MACE-MPA-0 (machine-learned potential) gives BeMgCd2Te2Se2 (Cmm2) a Hill-averaged shear modulus G_H of 17.23 GPa, an E_Hill of 45.73 GPa, a highest Γ-point phonon frequency of the simulation cell of 426.3 cm⁻¹, an energy relative to the composition-weighted average of BeMgCd2Te4 and BeMgCd2Se4 in their P-42m forms of 20.58 meV per atom, a polycrystalline Poisson's ratio ν (Hill average) of 0.327 and a longitudinal sound velocity v_l (polycrystalline) of 3.719 km/s. SevenNet-l3i5 (machine-learned potential) predicts that BaSrCu2Sb2 (Imm2) has a bulk modulus B of 45 GPa. PBEsol gives Cs3AuI2 (I4/mmm) a bulk modulus B of 10 GPa. rVV10 gives LaFBr2 (P6_3/mmc) (+0.75% uniaxial strain along [11-20]) a frequency of the lowest Γ-point optical mode (negative values denote imaginary frequencies) of 20.87 cm⁻¹. PBEsol gives Hf2SnNbO8 (Cmm2) a cell volume per atom of 12 A^3/atom. PBEsol predicts that TaW2 (Fd-3m) (on the lattice of TaV2) has a N(E) within ~0.2 eV of E_F of 0.925 states/eV per atom, a Drude plasma energy ħω_p averaged over directions of 4.207 eV and an orientation-averaged ρλ product of 8.682 10⁻¹⁶ Ω m². r²SCAN predicts that zinc metagermanate (C2/c) has a mean clamped-ion dielectric constant of 3.726 and a direction-averaged n(0) of 1.930. CHGNet 0.3.0+D3(BJ) (machine-learned potential) predicts that MgBe2SeS2 (Cc) (+1.2% uniaxial strain along [001]) has a frequency of the lowest Γ-point optical mode (negative values denote imaginary frequencies) of 87.73 cm⁻¹. LDA predicts that NaLiSeO4 (I-4) (remark: doubtful: it relaxed to a cell whose proportions differ from the given one's by over 8%) has a hole effective mass (harmonic mean over directions) of 5.115 mₑ, a Hill-averaged shear modulus G_H of 5.35 GPa, an E_Hill of 15.28 GPa, an elastic stiffness c11 of 58.93 GPa and an elastic stiffness c12 of 42.03 GPa. HSE06 gives V3Mo2 (Fmmm) a cell volume per atom of 14 A^3/atom. DD-RSH-CAM predicts that In5Ga2P5As2 (R3m) (at 2 GPa) has a computed minimum direct band gap of 1.030 eV. HSE06 gives Cd3Zn2Se3STe (Cm) (+1% uniaxial strain along [010]) a computed electronic band gap of 1.4 eV. BLYP predicts that ScInO3 (Pna2_1) has an effective mass of electrons of 0.40 mₑ. HSE06 predicts that Sc4BS3 (Cmmm) has a cell volume per atom of 17 A^3/atom. HSE06 gives In2Al3As2Sb3 (R3m) a computed electronic band gap of 0.3 eV. LDA predicts that Ca6AlPbO2 (Fm-3m) has a N(E) within ~0.4 eV of E_F of 0.534 states/eV per atom, a Hill-averaged shear modulus G_H of 37.12 GPa, an E_Hill of 91.82 GPa, a highest Γ-point phonon frequency of the simulation cell of 348.2 cm⁻¹, a polycrystalline Poisson's ratio ν (Hill average) of 0.237 and a longitudinal sound velocity v_l (polycrystalline) of 5.231 km/s. r²SCAN+SOC gives SnGe3C2 (P3m1) (at 5 GPa) a cell volume per atom of 16 A^3/atom. r²SCAN gives Au2B2STe2Se (C2) (remark: doubtful) a mean clamped-ion dielectric constant of 11.81 and a direction-averaged n(0) of 3.437. HSE06 gives L12 VPd3 (remark: not the ground state; doubtful) a frequency of the lowest Γ-point optical mode (negative values denote imaginary frequencies) of 115.5 cm⁻¹. DD-PBE0 predicts that lithium hexafluorotitanate (P-31m) has a computed electronic band gap of 9.2 eV. HSE06 gives Ga3AlP2As2 (Amm2) a computed minimum direct band gap of 2.092 eV. HSE06 predicts that BaSrN2Cl (P-1) (remark: doubtful: a missing or small moment may come from starting with too little spin, or none) has a N(E) within ~0.4 eV of E_F of 0.150 states/eV per atom. MACE-MPA-0 (machine-learned potential) predicts that W2TiCr3 (Amm2) has a frequency of the lowest Γ-point optical mode (negative values denote imaginary frequencies) of 120.0 cm⁻¹. HSE06 predicts that LaRhP (I4_1md) (-2.4% uniaxial strain along [110]) has a N(E) within ~0.2 eV of E_F of 0.383 states/eV per atom, a strain energy E_s of 4.617 meV per atom and a uniaxial normal stress (compression negative) of -3.142 GPa.